First-principles data

Crystal  Space group  Theory  Lowest optical phonon at the zone centre (negative if imaginary) [cm⁻¹]
PtPdGeSi  Pmn21  PET-MAD-S 1.6 (machine-learned potential)  57.39
trigonal B3 N2 P1  P3m1  PET-OMat-S (machine-learned potential)  237.0
monoclinic C1 Ge3 Si3 Sn1  Cm  SevenNet-0 (machine-learned potential)  76.53
monoclinic Ag1 Au1 Nb2 Sc2  Cm  PET-OMat-S (machine-learned potential)  58.90